| Crystal | Case | Functional | Remark | Result |
|---|---|---|---|---|
| 2H-AlN | Mg(Al), charge 0, spin 1/2, about C3v symmetry, nucleus: Al with 4 N at 1.89 to 1.90 Å, 4.24 Å from the atom with the most spin, mean of 6 alike | PBEsol on HSE06 geometries | - | aluminum-27 nuclear quadrupole coupling eQV_zz/h 1.47 MHz; N↑ − N↓ in the atom's Voronoi cell 0.001 electrons |
| sapphire (Al2O3) | C(Al)-V(O) complex, charge 0, spin 1/2, about C1 symmetry, nucleus: Al with 6 O at 1.81 to 2.03 Å, 2.4 Å from the atom with the most spin | HSE06 hybrid DFT | this charge is never the stable one | aluminum-27 nuclear quadrupole coupling eQV_zz/h -3.54 MHz; electric field gradient asymmetry parameter 0.80; N↑ − N↓ in the atom's Voronoi cell 0.004 electrons; s-orbital spin population in the atom's PAW sphere 0.002 electrons |